According to PBEsol, B₄Hf₃ [No. 71] (at 5 GPa) has a volume of 11.2 Å³/atom.
According to EAM (force field), Co₃Fe₃Ni₅Pd [No. 25] (at 8 GPa) has a volume of 11.0 Å³/atom.
According to PET-MAD-S 1.6 (machine-learned potential), BaY2N2 [I4/mmm] has a volume of 22.1 Å³/atom.
At the HISS level, Al₄Cu₅Pt [No. 156] shows a volume of 13.8 Å³/atom.